crystal, symmetry, method, remark, result
Na2SnAs2, P-3m1, PBEsol+SOC, -, DOS near EF (about ±0.2 eV) 0.377 states/eV per atom
Ti2TaMoNb2C6, "C2, no. 5", r2SCAN meta-GGA, -, volume per atom 10.7 Å^3/atom
Zr2AuAg, "I4/mmm, no. 139", PET-OMat-S (machine-learned potential), without LO-TO splitting, highest Γ-point phonon frequency 192 1/cm
AuAlSe2, P42/m, vdW-DF2, without LO-TO splitting, highest Γ-point phonon frequency 389 1/cm